DFT results

According to DFT-PBEsol, alpha-MoSi2(0 0 1) (7.8 Å thick film) has a DOS within ~0.2 eV of EF of 0.478 states/eV per atom. At the r2SCAN+SOC level, the (100) surface of ZrTiSi2 (Pmn21) (3.7 Å film) shows a DOS within ~0.2 eV of EF of 0.593 states/eV per atom.